Calculated properties

the dissociation step *CCHCHCHC → *CHCHC + *CHC on the (101̄1) facet of Ru was studied in harmonic transition-state theory on optB88-vdW//rev-vdW-DF2 (remark: the same calculation in rev-vdW-DF2 missed its lab check on barriers), where its 200 °C forward rate constant, log10(k/s⁻¹) equals 1.5, its 300 °C forward rate constant, log10(k/s⁻¹) equals 3.5, its 400 °C forward rate constant, log10(k/s⁻¹) equals 5.0 and its log10(k_rev/s⁻¹) at 300 °C, per site at unit coverages equals 3.9.
The point defect Li_Si in molybdenum disilicide in I4/mmm, #139 (chemical potentials bounded by the elemental phases or spontaneous vacancy formation, competing compounds not considered) was studied in r2SCAN meta-GGA (remark: not checked against measurements; may not be converged with the cell's size), where its solution energy of Li under Mo-rich conditions, relative to bulk Li equals 0.25 eV and its solution energy of Li under Si-rich conditions, relative to bulk Li equals 0.96 eV.
Cu on In's site in bixbyite In2O3 in Ia-3 (charge +1, spin 3/2, on the In site with 6 O at a mean 2.18 Å, about C1 symmetry, nucleus: In with 6 O at 2.11 to 2.26 Å, 3.97 Å from the atom with the most spin) was studied in PBEsol on HSE06 geometries (remark: the ground state is unsure; not a gapped ground state in this method), where its e²Qq/h of ¹¹⁵In equals -120 MHz and its local spin population from Voronoi analysis equals -0.001 electrons.
Within transition-state theory on optB88-vdW//r2SCAN+rVV10, the reaction SiH4 → SiH3* + H* (opening one of the surface's Si-Si bonds) on Si(100)-(2×1):H with one H per dimer atom (1.18 nm² surface unit cell, gas-phase pressure of 10 Pa) (remark: r2SCAN+rVV10 missed its lab check on sticking probabilities) is found to have an Ea(from adsorbed state, 250 °C) in the Arrhenius rate law of 2.24 eV, a log10(k/s⁻¹) from the adsorbed state at 250 °C of -9.4, a log10(k_−1/s⁻¹) for the reverse step at 250 °C of -9.0 and a log10 of the reactive sticking probability at 250 °C of -21.8.
Within DFT-LDA, a parallel bilayer of H-MoTe2 in AbA AbA stacking (stacking sequence read from the bottom up, capital letters denote anions) (remark: not checked against measurements) is found to have an energy relative to AbA BcB stacking of 89.52 meV per unit cell and a vdW gap d_vdW (atomic plane to atomic plane) of 4.206 Å.
Within LAK on r2SCAN geometries, an H atom (neighbours Ga at 1.58 Å (which has 3 O), In at 2.28 Å (5 O); nearest O at 2.66 and 2.66 Å) at an O vacancy holding two H (charge 0; as two H on metals; the missing O was bonded to 1 In and 2 Ga; nearest metals Ga at 1.6 Å, In at 2.2 Å, Ga at 2.5 Å, Zn at 2.9 Å and Ga at 3.6 Å) in a-InGaZnO₄ at a low density of 5.53 g/cm³ (remark: such values missed their lab check, which had only other elements; a learned potential made the glass) is found to have a ²H quadrupole coupling constant C_Q of 0.073 MHz and a ηQ of 0.16.
an isolated pair of neutral Na and Sr atoms (lowest electronic state found, relative to the separate atoms) was studied in scalar-relativistic ωB97M-V (remark: not checked against measurements), where its interaction potential at an internuclear distance of 0.5 Å equals 882.0 eV, its interaction potential at an internuclear distance of 0.6 Å equals 511.7 eV, its interaction potential at an internuclear distance of 0.7 Å equals 300.7 eV, its interaction potential at an internuclear distance of 0.8 Å equals 186.1 eV, its interaction potential at an internuclear distance of 0.9 Å equals 121.9 eV and its interaction potential at an internuclear distance of 1 Å equals 83.86 eV.
Within r2SCAN+rVV10, the H₂O/β-Si₃N₄(101̄0) adsorption system with site densities of 4.5 per nm² for NH₂ and 4.5 per nm² for NH (non-dissociative adsorption, θ = 0.76 nm⁻²) is found to have a net Bader charge of the adsorbate of -0.04 e and an E_vac(after adsorption) − E_vac(before adsorption) of 0.15 eV.
SiMe3(NMe2) adsorbed on bare GaN(10-10) (non-dissociative adsorption, θ = 1.01 nm⁻²) was studied in r2SCAN+rVV10 (remark: at best metastable, as a reacted form is lower in r2SCAN+rVV10), where its d_min(N_ads-Ga_surf) equals 2.11 Å, its largest-magnitude change in Si-N bond length on adsorption (signed) equals 0.115 Å, its largest-magnitude change in C-N bond length on adsorption (signed) equals 0.040 Å and its largest-magnitude change in Si-C bond length on adsorption (signed) equals -0.022 Å.
Within HSE06-D3(BJ) on r2SCAN+rVV10 geometries, a bilayer of WSSe (S-W-Se from the bottom) on MoSSe (Se-Mo-S from the bottom) in AbA BaB stacking (site order bottom to top, uppercase = anion, coherently strained layers) (remark: not checked against measurements) is found to have an electrostatic potential offset between vacuum plateaus (top minus bottom) of -9.6 mV.
the gas-phase reaction Nb(NEtMe)5 → Nb(NHMe)(NEtMe)4 + C2H4 was studied in transition-state theory on r2SCAN-D4//PBE0-D3(BJ) (remark: not checked against measurements), where its log10[k∞(200 °C)/s⁻¹] equals -17.0, its log10[k∞(300 °C)/s⁻¹] equals -11.6 and its log10[k∞(400 °C)/s⁻¹] equals -7.8.
the C–Mo pair (neutral atoms, isolated) (lowest-energy state found, separate α and β spatial orbitals) was studied in scalar-relativistic PBE0 (remark: unlike r2SCAN's), where its number of spin-up minus spin-down electrons with the atoms 0.7 Å apart equals 0.00.
Within DD-r2SCAN, the point defect V_Si in hafnium silicate in I4₁/amd, #141 (total magnetic moment 1 μB for q = -3 and 0 μB for q = -4, metastable configuration at q = -4) (remark: one charge is never the lowest (negative U)) is found to have a configuration-coordinate difference ΔQ between the q = -3 and q = -4 equilibrium geometries of 4.62 amu^½ Å and a maximum displacement of any atom between the q = -3 and q = -4 geometries of 0.27 Å.
Within transition-state theory on r2SCAN+rVV10, a single Ru adatom on Cu(100) with Ga in a quarter of its top layer (remark: not checked against measurements; the added element's arrangement is assumed; the prefactor is assumed, and may be tenfold off) is found to have a per-path rate constant for adatom exchange with a surface atom at 25 °C of 320 s⁻¹, a per-path rate constant for adatom exchange with a surface atom at 100 °C of 33000 s⁻¹, a per-path rate constant for adatom exchange with a surface atom at 250 °C of 6.7e+06 s⁻¹ and a per-path rate constant for adatom exchange with a surface atom at 400 °C of 1.3e+08 s⁻¹.
Within transition-state theory on rev-vdW-DF2//r2SCAN+rVV10, the reaction O-H* + Ru(tmm)(CO)3 → O-Ru(CO)3(tmm·H)* (Ru(tmm)(CO)3 = tricarbonyl(trimethylenemethane)ruthenium) at a full inhibitor layer of methanesulfonic acid (bound by MeSO3H + OH* → CH3SO3* + H2O; 3.4 per nm²), less one molecule per cell, on amorphous SiO₂ surface bearing 4.1 OH groups per nm² (1.45 nm² surface unit cell, gas-phase pressure of 10 Pa) (remark: not checked against measurements; from a constrained structure, not a true saddle; one patch of a glass that a learned potential made; the slab has a lower form; with estimated vibrations) is found to have an Ea(from adsorbed state, 250 °C) in the Arrhenius rate law of 1.41 eV, a log10(k/s⁻¹) from the adsorbed state at 250 °C of -1.7, a log10(k_−1/s⁻¹) for the reverse step at 250 °C of 7.5 and a log₁₀ of the forward reaction rate per surface site (s⁻¹) at 250 °C, back reaction ignored of -8.9.
Within binary-encounter-Bethe (BEB) theory on Hartree-Fock orbitals with an ωB97M-V threshold, gaseous MoCl5(OH) (name: pentachloro(hydroxo)molybdenum) (remark: not checked against measurements; Hartree-Fock's electronic state may differ from DFT's) is found to have a rate coefficient for ionization by electron impact (Maxwell–Boltzmann distribution, k_BT_e = 2 eV) of 2.6e-16 m³/s, a rate coefficient for ionization by electron impact (Maxwell–Boltzmann distribution, k_BT_e = 3 eV) of 2.8e-15 m³/s, a rate coefficient for ionization by electron impact (Maxwell–Boltzmann distribution, k_BT_e = 5 eV) of 2.2e-14 m³/s and a rate coefficient for ionization by electron impact (Maxwell–Boltzmann distribution, k_BT_e = 10 eV) of 1.3e-13 m³/s.
Within ωB97M-V/SMD//B3LYP-D4 with no outer waters, the aqueous conversion of [Ce(O2)(H2O)6]²⁺ (distorted dodecahedral, singlet, ligand bound by 2 O) to [Ce(O2)(H2O)7]²⁺ (tricapped trigonal prismatic, singlet, ligand bound by 2 O) (balanced by liquid water; ligand, in any protonation state: peroxide) (remark: not checked against measurements; a structure keeps a stray imaginary mode) is found to have a standard Gibbs energy change at 25 °C of 4.0 kJ/mol.
The defect pair of copper and off-center sulfur, each replacing one aluminum atom, in aluminum in Fm3̄m, #225 (108-site cell, d_pair = 3.86 Å, site-to-site distance 3.99 Å, 2 host neighbors in common, CN(S–Al) = 3) was studied in PBEsol on rescaled r2SCAN geometries (remark: the same calculation in r2SCAN missed its lab check on indium's pairs in Cu and Ag; takes r2SCAN's k-mesh correction, which is too large for this functional; may include binding to the vacancy beside S; may not be converged with the k-mesh), where its binding energy Eb (positive values indicate an attractive interaction) equals 0.034 eV.
The removal of one surface atom as AlCl3(g) on HCl-adsorbed a-Al₂O₃ (5.4 HCl/nm², initially bare surface) (1.11 nm² supercell) was studied in RPBE//r2SCAN+rVV10 (remark: not checked against measurements; a rebuilt layer, which a real surface needn't reach; an upper bound; one patch of a glass that a learned potential made), where its removal energy at the easiest site found, with any ligands taken from the surface equals 1.43 eV.
Within r2SCAN+rVV10, isolated Sc atom on defective free-standing ML 1H-WS₂ (one V_S, upper S sublayer) (remark: this method missed its lab check) is found to have a binding energy at the most stable site, relative to the free atom (positive = bound) of 4.94 eV, an energy at the top of the pass-through barrier, relative to the atom far from the sheet of 1.44 eV, an energy at the most stable site relative to bulk Sc of -0.75 eV, a transition-state energy for passing through the sheet, relative to bulk Sc of 5.63 eV, an energy relative to an adatom on the pristine sheet at its deepest site of -3.07 eV and a saddle-point energy for permeation through the sheet, relative to an adatom on the pristine sheet of 3.30 eV.
the gas-phase dissociative ionization e⁻ + AlMe(NHMe) → AlMe + NHMe⁺ (rearranged) + 2 e⁻ was studied in PBE0-D3(BJ)//ωB97X-D3(BJ) (remark: not checked against measurements), where its minimum energy thermochemically required for the reaction at 0 K equals 8.78 eV.
A nearest-neighbor V_Ge–Ga_Ge pair in diamond-cubic germanium (total magnetic moment 0 μB for q = -1 and 1 μB for q = -2) was studied in HISS (remark: the spin is unsure; such values missed their lab check), where its luminescence band width at 0 K for capture of an electron by the defect with charge -1 equals 0.08 eV and its emission FWHM at 0 K for hole capture in charge state -2 equals 0.05 eV.
A surface In atom (bonded to 2 P, and to 2 O of the adsorbate; 0.2 Å below the adsorbate-free surface's top heavy atom) beside reacted O3 (split into 3 × O (on In and P)) on bare (110) face of InP (adsorbate coverage of 0.68 per nm²) was studied in r2SCAN on r2SCAN+rVV10 geometries (remark: other products may be lower), where its ground-state Bader charge of In equals 1.16 e and its In Bader charge (core-hole state, incl. hole charge) equals 1.36 e.
Ce-doped t-ZrO₂ (P42/nmc, 12.5% Ce on cation sites) (on a (111) polar-phase template at 0% epitaxial strain, in its own energetically favored orientation, one Zr₂₈Ce₄O₆₄ quasirandom configuration) was studied in r2SCAN+rVV10, where its average Bader charge of Ce equals 2.41 e, its average Bader charge of Zr equals 2.70 e and its average Bader charge of O equals -1.33 e.